{"compound": "intermetallic Hf2NiIr", "space_group": "P21/m, monoclinic", "system": "Ir-193 Mossbauer data", "method": "r2SCAN", "Ir isomer shift relative to Ir metal [mm/s]": 2.41}
{"compound": "tantalum molybdenum carbide (Ta4MoC4)", "space_group": "I4/m, tetragonal", "method": "r2SCAN", "per-atom electron population of the occupied Ta(5d) states": 3.8, "per-atom electron population of the occupied Mo(4d) states": 5.2, "Mo 4d-band center vs. E_F (occupied states) [eV]": -2.99, "per-atom electron population of the occupied C(2p) states": 3.3, "C 2p-band center vs. E_F (occupied states) [eV]": -5.11}
{"compound": "sodium strontium manganese iodide (Na2SrMnI6)", "space_group": "R3, rhombohedral", "method": "r2SCAN+U+rVV10", "ΔE_hull [meV/atom]": 48, "theoretical density [g/cm3]": 4.20, "formation energy E_f calculated with spin–orbit coupling (SOC) [eV/atom]": -1.362}
{"compound": "intermetallic PtCuAu2", "space_group": "P4/mmm, tetragonal", "method": "r2SCAN", "DOS(E_F) (with SOC) [per eV per atom]": 0.49}